Calculated properties

Calculations on a H–C defect pair (Hᵢ–C_As) in CuAu-type InGaAs₂ (In and Ga in alternate (001) planes (the real alloy is mostly random), charge 0, Cs symmetry, local vibrational mode: the highest of 6, mainly a stretch of C-H) with DFT-r2SCAN (remark: the structure may be metastable in r2SCAN) yield a 1D anharmonic fundamental frequency along this mode of 2691 1/cm, an anharmonic v = 0 → 2 transition wavenumber of 5215 1/cm, an anharmonically corrected fundamental band position after H-to-D exchange of 2007 1/cm, an anharmonic H/D frequency ratio of 1.341 and a relative anharmonic shift from the harmonic wavenumber of -5.8 %.
With DFT-r2SCAN, we obtain for a H–H defect pair (Hᵢ–Hᵢ) in InP (indium phosphide) (charge 0, D2d symmetry, local vibrational mode: the highest of 3, mainly a stretch of H-H) a 1D anharmonic fundamental frequency along this mode of 3871 1/cm, an anharmonic v = 0 → 2 transition wavenumber of 7437 1/cm, an anharmonic fundamental ν01 of the doubly deuterated isotopologue (both H → D) of 2800 1/cm, an anharmonic H/D frequency ratio of 1.382 and a relative anharmonic shift from the harmonic wavenumber of -7.0 %.